DFT results

According to rev-vdW-DF2, HN(CH3)2 on Pt(111) has a minimum bond length from adsorbed-species nitrogen to surface platinum of 2.15 angstrom and a d_C–N of the adsorbed species of 1.48 angstrom.